At the r2SCAN+rVV10 level, InSnSb$_2$ [R$\bar{3}$m] shows a 5s orbital population per Sb atom (occupied states) of 1.6, a centroid of the occupied Sb 5s PDOS (E$_F$ = 0) of -9.01 eV, a 5p orbital population per Sb atom (occupied states) of 3.4 and a centroid of the occupied Sb 5p PDOS (E$_F$ = 0) of -2.70 eV.

According to DFT (r2SCAN), Ta$_2$Rh$_3$ [Fdd2] has a 5d orbital population per Ta atom (occupied states) of 3.8, a centroid of the occupied Ta 5d PDOS (E$_F$ = 0) of -3.18 eV, a 4d orbital population per Rh atom (occupied states) of 8.2 and a centroid of the occupied Rh 4d PDOS (E$_F$ = 0) of -3.34 eV.

According to DFT (r2SCAN), IrPt6Zn [C2/m] has a 5d orbital population per Ir atom (occupied states) of 7.9, a centroid of the occupied Ir 5d PDOS (E$_F$ = 0) of -3.22 eV, a 5d orbital population per Pt atom (occupied states) of 9.0, a centroid of the occupied Pt 5d PDOS (E$_F$ = 0) of -3.52 eV, a 3d orbital population per Zn atom (occupied states) of 10 and a centroid of the occupied Zn 3d PDOS (E$_F$ = 0) of -7.27 eV.

At the DFT (r2SCAN) level, Zr$_3$Ir$_2$CuZnGa$_2$ [Amm2] shows a 3d orbital population per Zn atom (occupied states) of 9.9, a centroid of the occupied Zn 3d PDOS (E$_F$ = 0) of -7.23 eV, a 4s orbital population per Ga atom (occupied states) of 1.2, a centroid of the occupied Ga 4s PDOS (E$_F$ = 0) of -6.90 eV, a 4p orbital population per Ga atom (occupied states) of 2.5 and a centroid of the occupied Ga 4p PDOS (E$_F$ = 0) of -3.10 eV.

According to r2SCAN+U, YNi$_3$Co$_4$O$_{12}$ [Im$\bar{3}$] has a 2p orbital population per O atom (occupied states) of 5.0 and a normalized first moment of the occupied O 2p projected density of states about the VBM of -3.47 eV.

At the DFT (r2SCAN) level, rock-salt ZnO [Fm-3m] shows a 3d orbital population per Zn atom (occupied states) of 9.9, a normalized first moment of the occupied Zn 3d projected density of states about the VBM of -4.82 eV, a 2p orbital population per O atom (occupied states) of 5.4 and a normalized first moment of the occupied O 2p projected density of states about the VBM of -3.09 eV.

According to r2SCAN+rVV10, Tl$_2$HfO$_3$ [P2$_1$/m] has a 6s orbital population per Tl atom (occupied states) of 1.6, a normalized first moment of the occupied Tl 6s projected density of states about the VBM of -3.55 eV, a 6p orbital population per Tl atom (occupied states) of 0.8, a normalized first moment of the occupied Tl 6p projected density of states about the VBM of -3.21 eV, a 5d orbital population per Hf atom (occupied states) of 1.7 and a normalized first moment of the occupied Hf 5d projected density of states about the VBM of -3.54 eV.

At the r2SCAN+rVV10 level, C8H5MnO3 [P21/c] shows a 3d orbital population per Mn atom (occupied states) of 5.9, a normalized first moment of the occupied Mn 3d projected density of states about the VBM of -1.35 eV, a 1s orbital population per H atom (occupied states) of 0.7, a normalized first moment of the occupied H 1s projected density of states about the VBM of -6.35 eV, a 2p orbital population per C atom (occupied states) of 2.6 and a normalized first moment of the occupied C 2p projected density of states about the VBM of -4.90 eV.

At the DFT (r2SCAN) level, Hf$_4$V$_2$In$_5$ [P2/m] shows a 5p orbital population per In atom (occupied states) of 2.2 and a centroid of the occupied In 5p PDOS (E$_F$ = 0) of -2.97 eV.

At the DFT (r2SCAN) level, Mg$_4$NiPt$_{15}$ [P4/mmm] shows a 3d orbital population per Ni atom (occupied states) of 8.8, a centroid of the occupied Ni 3d PDOS (E$_F$ = 0) of -1.87 eV, a 5d orbital population per Pt atom (occupied states) of 9.0 and a centroid of the occupied Pt 5d PDOS (E$_F$ = 0) of -3.40 eV.

At the DFT (r2SCAN) level, Th$_2$In [I4/mcm] shows a 6d orbital population per Th atom (occupied states) of 2.9, a centroid of the occupied Th 6d PDOS (E$_F$ = 0) of -1.25 eV, a 5f orbital population per Th atom (occupied states) of 0.3, a centroid of the occupied Th 5f PDOS (E$_F$ = 0) of -0.83 eV, a 5s orbital population per In atom (occupied states) of 1.1 and a centroid of the occupied In 5s PDOS (E$_F$ = 0) of -5.63 eV.

According to r2SCAN+rVV10, TaNi$_2$Se$_2$S [P2$_1$/m] has a 3p orbital population per S atom (occupied states) of 4.5 and a centroid of the occupied S 3p PDOS (E$_F$ = 0) of -4.43 eV.

According to DFT (r2SCAN), Mg4In2Ga [Immm] has a 5s orbital population per In atom (occupied states) of 1.4, a centroid of the occupied In 5s PDOS (E$_F$ = 0) of -5.33 eV, a 5p orbital population per In atom (occupied states) of 2.7, a centroid of the occupied In 5p PDOS (E$_F$ = 0) of -3.13 eV, a 4s orbital population per Ga atom (occupied states) of 1.6 and a centroid of the occupied Ga 4s PDOS (E$_F$ = 0) of -6.40 eV.

At the DFT (r2SCAN) level, DyFe6Sn6 [Cmcm] shows a 5d orbital population per Dy atom (occupied states) of 2.6, a centroid of the occupied Dy 5d PDOS (E$_F$ = 0) of -2.94 eV, a 3d orbital population per Fe atom (occupied states) of 6.8, a centroid of the occupied Fe 3d PDOS (E$_F$ = 0) of -2.88 eV, a 5s orbital population per Sn atom (occupied states) of 1.4 and a centroid of the occupied Sn 5s PDOS (E$_F$ = 0) of -8.10 eV.

According to r2SCAN+rVV10, C$_{10}$H$_{16}$ClN$_2$S$_4$Sb [P$\bar{1}$] has a 5p orbital population per Sb atom (occupied states) of 2.0, a normalized first moment of the occupied Sb 5p projected density of states about the VBM of -2.99 eV, a 2p orbital population per C atom (occupied states) of 2.8, a normalized first moment of the occupied C 2p projected density of states about the VBM of -5.03 eV, a 3p orbital population per S atom (occupied states) of 4.2 and a normalized first moment of the occupied S 3p projected density of states about the VBM of -2.16 eV.

According to DFT (r2SCAN), Fe$_2$SbTe$_3$ [Pm] has a 3d orbital population per Fe atom (occupied states) of 7.0, a centroid of the occupied Fe 3d PDOS (E$_F$ = 0) of -1.93 eV, a 5s orbital population per Sb atom (occupied states) of 1.7, a centroid of the occupied Sb 5s PDOS (E$_F$ = 0) of -9.65 eV, a 5p orbital population per Sb atom (occupied states) of 3.3 and a centroid of the occupied Sb 5p PDOS (E$_F$ = 0) of -3.51 eV.

At the r2SCAN+rVV10 level, Tl$_2$PbHfCl$_8$ [P2/m] shows a 6s orbital population per Tl atom (occupied states) of 1.9, a normalized first moment of the occupied Tl 6s projected density of states about the VBM of -3.15 eV, a 6p orbital population per Tl atom (occupied states) of 0.7, a 6s orbital population per Pb atom (occupied states) of 2.0, a normalized first moment of the occupied Pb 6s projected density of states about the VBM of -6.46 eV and a 6p orbital population per Pb atom (occupied states) of 1.2.

According to r2SCAN+U, CrV(PO4)2F2 [P-1] has a 2p orbital population per O atom (occupied states) of 4.9, a normalized first moment of the occupied O 2p projected density of states about the VBM of -3.78 eV, a 2p orbital population per F atom (occupied states) of 5.5 and a normalized first moment of the occupied F 2p projected density of states about the VBM of -5.10 eV.

According to DFT (r2SCAN), Y4Rh7As6 [Im-3m] has a 4d orbital population per Y atom (occupied states) of 2.1, a centroid of the occupied Y 4d PDOS (E$_F$ = 0) of -3.57 eV, a 4d orbital population per Rh atom (occupied states) of 8.3, a centroid of the occupied Rh 4d PDOS (E$_F$ = 0) of -3.06 eV, a 4s orbital population per As atom (occupied states) of 1.5 and a centroid of the occupied As 4s PDOS (E$_F$ = 0) of -12.21 eV.

According to r2SCAN+U, PbFePuO$_5$ [C2/c] has a 6s orbital population per Pb atom (occupied states) of 1.9, a normalized first moment of the occupied Pb 6s projected density of states about the VBM of -5.61 eV, a 6p orbital population per Pb atom (occupied states) of 0.8, a normalized first moment of the occupied Pb 6p projected density of states about the VBM of -3.15 eV, a 3d orbital population per Fe atom (occupied states) of 5.7 and a normalized first moment of the occupied Fe 3d projected density of states about the VBM of -5.35 eV.

According to DFT (r2SCAN), Sr$_8$AgIn$_2$ [C2/m] has a 4d orbital population per Ag atom (occupied states) of 9.9, a centroid of the occupied Ag 4d PDOS (E$_F$ = 0) of -4.62 eV, a 5s orbital population per In atom (occupied states) of 1.7, a centroid of the occupied In 5s PDOS (E$_F$ = 0) of -5.03 eV, a 5p orbital population per In atom (occupied states) of 3.8 and a centroid of the occupied In 5p PDOS (E$_F$ = 0) of -0.90 eV.

According to DFT (r2SCAN), K$_3$BiF$_8$ [C2/c] has a 3p orbital population per K atom (occupied states) of 6.0, a normalized first moment of the occupied K 3p projected density of states about the VBM of -9.34 eV, a 6s orbital population per Bi atom (occupied states) of 1.0, a normalized first moment of the occupied Bi 6s projected density of states about the VBM of -7.90 eV, a 6p orbital population per Bi atom (occupied states) of 0.8 and a normalized first moment of the occupied Bi 6p projected density of states about the VBM of -3.50 eV.

At the r2SCAN+rVV10 level, La$_6$SbP$_2$Se$_3$ [C2/m] shows a 5d orbital population per La atom (occupied states) of 2.0, a 4f orbital population per La atom (occupied states) of 0.2, a centroid of the occupied La 4f PDOS (E$_F$ = 0) of -2.32 eV, a 5s orbital population per Sb atom (occupied states) of 1.4, a centroid of the occupied Sb 5s PDOS (E$_F$ = 0) of -9.20 eV and a 5p orbital population per Sb atom (occupied states) of 3.6.

At the DFT (r2SCAN) level, LiV2O6H [C2/c] shows a 3d orbital population per V atom (occupied states) of 2.9, a normalized first moment of the occupied V 3d projected density of states about the VBM of -2.91 eV, a 2p orbital population per O atom (occupied states) of 4.8, a normalized first moment of the occupied O 2p projected density of states about the VBM of -1.91 eV, a 1s orbital population per H atom (occupied states) of 0.3 and a normalized first moment of the occupied H 1s projected density of states about the VBM of -5.97 eV.